Simulation summary

Sr3Fe3Si2SbO14 [P321], spins 120° order by LDA+U -> magnetic moment per atom 0.00 Bohr magnetons per atom
Fe2Pt3Pd7 [C2/m], +3.6% [010]/[100] shear strain by DFT (PBEsol) -> magnetic moment per atom 0.76 Bohr magnetons per atom
VIr [Pm-3m] by r2SCAN+SOC -> magnetic moment per atom 0.95 Bohr magnetons per atom
VPt2Se3Te3 [Cm] by r2SCAN+rVV10 -> magnetic moment per atom 0.20 Bohr magnetons per atom
Sr2Ni4Si3 [I-4m2] by DFT (r2SCAN) -> magnetic moment per atom 0.12 Bohr magnetons per atom
Fe4Co3Ni [I4/mmm], in the unit cell of Fe4Ir3Ni by SOGGA11 -> magnetic moment per atom 1.97 Bohr magnetons per atom
Fe7Ni9 [I4/mmm] by DFT (PBEsol) (remark: not the ground state; doubtful: it relaxed to a cell whose proportions differ from the given one's by over 8%) -> magnetic moment per atom 0.66 Bohr magnetons per atom
ReFe2Al [F-43m] by r2SCAN-L -> magnetic moment per atom 0.96 Bohr magnetons per atom
Fe3PtNi4 [C2/m] by DFT (PBEsol) -> magnetic moment per atom 1.39 Bohr magnetons per atom
L12 TiCo3, ε_[111] = +1.5%, uniaxial by DFT (PBEsol) (remark: doubtful) -> magnetic moment per atom 0.65 Bohr magnetons per atom
ZrCrSb [Pnma] by AM05 -> magnetic moment per atom 0.00 Bohr magnetons per atom
Eu2MgH6 [P-3m1] by PBEsol+U+SOC -> magnetic moment per atom 1.55 Bohr magnetons per atom